Calculated properties

Crystal  Symmetry  Case  Theory  Remark  Result
CdZn<sub>2</sub>S<sub>3</sub>  R3m  -  r2SCAN50  -  computed band-gap energy 5.4 eV
FeAg<sub>2</sub>Cu  P4/mmm  -  PET-OMat-S (machine-learned potential)  -  G<sub>Hill</sub> 37.04 GPa; aggregate Young's modulus Y (VRH) 100.0 GPa; stiffness matrix element C11 183.1 GPa; stiffness matrix element C12 65.58 GPa; stiffness matrix element C13 92.82 GPa; stiffness matrix element C33 136.8 GPa
Y2IrAuC  P4/mmm  -  DFT-HSE06  -  formation energy -0.8 eV per atom
In<sub>2</sub>GaP<sub>2</sub>As  P3m1  -  DFT-PBEsol  -  formation energy -0.2 eV per atom
CsAgI<sub>2</sub>  P4/nmm  -  MS0  -  hole conductivity effective mass (directional harmonic mean) 0.638 m0
β-cristobalite SiO<sub>2</sub>  I-42d  [110]–[001] shear strain: +3%  non-SCC DFTB (tight binding)  -  lowest zone-centre optic mode frequency (negative when imaginary) 131.0 cm⁻¹
Cd<sub>3</sub>Hg<sub>3</sub>S<sub>2</sub>Se<sub>4</sub>  P3m1  -  B3LYP  -  computed minimum direct band gap 0.771 eV
CaAgSeCl  R-3m  -  HSE06+D3  -  computed band-gap energy 2.6 eV
Fe6Co4NiPd  C2/m  -  DFT-PBEsol  -  N(E) within ~0.4 eV of E<sub>F</sub> 0.965 states/eV per atom; degree of spin polarisation around E<sub>F</sub> -59.48 %; highest Gamma-point phonon wavenumber of the calculated cell 322.4 cm⁻¹; largest single-site spin moment (m<sub>max</sub>) 2.731 μ_B
LaMn2Ga2  I4/mmm  -  revTPSS  not the ground state  N(E) within ~0.2 eV of E<sub>F</sub> 0.854 states/eV per atom; degree of spin polarisation around E<sub>F</sub> -9.82 %; largest single-site spin moment (m<sub>max</sub>) 3.681 μ_B
Hg<sub>2</sub>CdSeTe<sub>2</sub>  Imm2  P = 3 GPa  DFT-HSE06  -  computed band-gap energy 0.4 eV
Sr<sub>2</sub>PdAl  R3m  -  DFT-r2SCAN  -  N(E) within ~0.2 eV of E<sub>F</sub> 0.788 states/eV per atom; average v<sub>F</sub> 4.272 10⁵ m/s; direction-averaged Drude plasma frequency 3.972 eV; unscreened plasma energy in the basal plane 4.371 eV; ω<sub>p</sub> ∥ c 3.021 eV; directionally averaged resistivity–mean free path product 17.67 10⁻¹⁶ Ω m²